r²SCAN+U gives Ca₄FeO₅ in I4/mmm a maximum atomic magnetic moment μ_max of 3.46 Bohr magnetons, a magnetisation μ_0M of 0.00 T and an E(lowest non-FM order) − E(FM) of -25 meV per magnetic atom.

r2SCAN predicts that HfCo₄Sn in F4̄3m has a maximum atomic magnetic moment μ_max of 1.72 Bohr magnetons, a magnetisation μ_0M of 0.85 T, a magnitude of the spin polarisation of the Fermi-level density of states of 97 % and an E(lowest non-FM order) − E(FM) of 58 meV per magnetic atom.

PBE gives FeCoPt in Imm2 a maximum atomic magnetic moment μ_max of 2.87 Bohr magnetons, a magnetisation μ_0M of 1.47 T, a magnitude of the spin polarisation of the Fermi-level density of states of 64 % and an E(lowest non-FM order) − E(FM) of 118 meV per magnetic atom.

r²SCAN+U predicts that Zn₃Cr₃O₈ in R3̄m has a maximum atomic magnetic moment μ_max of 2.28 Bohr magnetons, a magnetisation μ_0M of 0.64 T, a magnitude of the spin polarisation of the Fermi-level density of states of 100 % and an E(lowest non-FM order) − E(FM) of 16 meV per magnetic atom.